Calculated properties

AlGaN (Al fraction 0.1875)/InAlN (In fraction 0.3125) interface, coherently strained to (0001)-oriented GaN by HSE06 + SOC (remark: the electron barrier from the first layer into the second missed its lab check) => computed band gap of In0.3125Al0.6875N 3.204 eV
CaNiF6 (space group R-3), holes by HSE06 + SOC (remark: The holes are so heavy that they may hop rather than move in bands, which the calculation assumes) => max. power factor/τ (T = 300 K) 18 ×10¹⁰ W/(m K² s), max. power factor/τ (T = 600 K) 18 ×10¹⁰ W/(m K² s), max. power factor/τ (T = 900 K) 16 ×10¹⁰ W/(m K² s)
Sc-Pd-Pt-In compound Sc3PdPtIn3 (space group P-6, no. 174) by DFT (r2SCAN) => electric field gradient V_zz at Pt 23.8 ×10²¹ V/m², EFG asymmetry parameter η at the Pt site 0.00
MnPd14Zn (space group Amm2) by r²SCAN + SOC => magnetocrystalline anisotropy K 0.13 MJ/m³, E_MCA 0.19 meV per magnetic atom, anisotropy field 0.78 T, hardness parameter κ 0.98, theoretical maximum energy product 33 kJ/m³
Mo-Ni-Ir compound MoNi2Ir (space group Pnma, no. 62) by DFT (r2SCAN) => unsigned quadrupole coupling constant (QCC) of Ir 107 MHz, highest-frequency Ir NQR line 57.4 MHz
CaMnIn2Cl6 (space group R-3) by r²SCAN + SOC => m_L(Mn) with spins along the c direction 0.004 μ_B, local orbital moment on Mn for spin quantisation along the a axis 0.004 μ_B
Nb-Au compound Nb3Au (space group P4/mmm, no. 123) by DFT (r2SCAN) => electric field gradient V_zz at Au -18.2 ×10²¹ V/m², EFG asymmetry parameter η at the Au site 0.00, unsigned quadrupole coupling constant (QCC) of Au 241 MHz, highest-frequency Au NQR line 121 MHz
calcium tin telluride CaSn4Te5 (space group Immm, no. 71) by HSE06 + SOC => Seebeck coefficient along b at zero doping and T = 600 K -8 μV/K, Seebeck coefficient along b at zero doping and T = 900 K -10 μV/K